| formula | system | method | remark | net growth per cycle (GPC) of Al at 300 °C [atoms/nm²] | net growth per cycle (GPC) of Ni at 300 °C [atoms/nm²] |
|---|---|---|---|---|---|
| thermal ALD of Ni2Al3 on Al-terminated Ni2Al3(10-11) from Ni(dmap)2, then Al(CH3)3, then H2 | doses: 10 Pa for 2 s then 100 Pa for 10 s then 100 Pa for 10 s, with 5 s purges, dmap: 1-dimethylamino-2-propoxide | a mean-field microkinetic model on RPBE//rev-vdW-DF2 (worse than guessing on published processes) | this model missed its lab check; growth from the precursor alone may be false; the precursor already loosens a ligand as it lands; the model has no sink for the precursor's carbon, so any that stays limits growth; saturation is unsure, as dense layers rebuild the surface; no growth of Ni2Al3, with solid C favoured; that may be false, as this functional puts deposition too far uphill; the co-reactant alone keeps depositing its own metal; a gap in growth may be false, as a full layer can jam in the model | 0.018 | 0.00 |